Calculated properties

Task: estimate the DFT (r2SCAN) result for a substitutional nitrogen impurity next to a substitutional gold impurity in Si (spin magnetic moments of 2 and 1 μB in charge states 0 and -1, respectively) (remark: the spin is unsure; such values missed their lab check).
Answer: reorganisation energy λ for q = 0, starting at the q = -1 equilibrium geometry 0.14 eV, S (q = 0, from the q = -1 geometry) 8.8, effective mode energy in charge state 0, one-dimensional 0/-1 configuration coordinate 16 meV, effective mode energy in charge state -1, one-dimensional 0/-1 configuration coordinate 15 meV and spectral width of the emission at T = 0 K (h⁺ capture, initial q = -1) 0.11 eV

Task: estimate the DD-r²SCAN result for Zr on Sc's site next to a vacancy of Sc in cubic Sc2O3 (Ia-3) (in its lowest form at each charge) (remark: not checked against measurements).
Answer: lowest eigenvalue of the elastic dipole tensor in charge state -2, with the Fermi level at the VBM (positive for lattice expansion) 7.2 eV, middle principal elastic dipole moment at charge -2, Fermi level at VBM (sign convention: positive expands the crystal) 8.5 eV and largest elastic dipole eigenvalue at charge -2, Fermi energy at the valence-band maximum (positive if the lattice expands) 16.5 eV